DFT results

Within transition-state theory on rev-vdW-DF2//r2SCAN+rVV10, MoO2Cl2 adsorbed on a full inhibitor layer of tris(dimethylamino)(methyl)silane (bound by SiMe(NMe2)3 + H* → SiC5H15N2* + C2H7N; 1.4 per nm²) on a-SiO$_2$ slab with 4.1 surface OH per nm² (cell footprint 1.45 nm², gas pressure set to 10 Pa) (remark: not checked against measurements; one patch of a glass that a learned potential made; the slab has a lower form; with estimated vibrations) is found to have a log10 of the equilibrium fractional coverage by the intact molecule, ignoring reactions (400 °C) of -10.7.